Computed values

At the SevenNet-l3i5 (machine-learned potential) level, Sc3Tl [Pm-3m] shows a longitudinal speed of sound in a polycrystal of 3.983 km/s, a transverse speed of sound in a polycrystal of 1.792 km/s and an elastic Debye temperature of 211.2 K.

According to DFT-PBE, PdPtPI [P3m1] has a formation energy of -0.08 eV per atom.